Simulation summary

Compound & Symmetry & Theory & Remark & ΔH_f [eV per atom] \\
\hline
W3ReS6Se2 & P3m1 & MACE-MPA-0 (machine-learned potential) & doubtful: it includes the strain energy of another functional's geometry & -0.59 \\